First-principles data

Ti4Ga2CN (P-3m1) was studied in WC (remark: doubtful: the average over energy may be far from the value at the Fermi level itself, and can even change the other way), where its density of states within about 0.2 eV of the Fermi level equals 0.424 states/eV per atom.

ZrTiV2N2 (Pm) was studied in DFT (PBEsol), where its density of states within about 0.2 eV of the Fermi level equals 0.578 states/eV per atom, its shear modulus (Hill average) equals 110.8 GPa, its Young's modulus (Hill average) equals 284.6 GPa, its Drude plasma energy (mean over directions) equals 2.618 eV, its resistivity times mean free path, ρλ (mean over directions) equals 17.72 10⁻¹⁶ Ω m² and its Poisson's ratio (Hill average) equals 0.285.

CdCu₂PbS₂Te₂ (Fmm2) (at 2 GPa) was studied in DFT-LDA, where its density of states within about 0.2 eV of the Fermi level equals 0.240 states/eV per atom.

L10 AuCu (P4/mmm) (+2% uniaxial strain along [100]) was studied in DFT-LDA, where its density of states within about 0.2 eV of the Fermi level equals 0.261 states/eV per atom and its mean Fermi velocity equals 11.22 10⁵ m/s.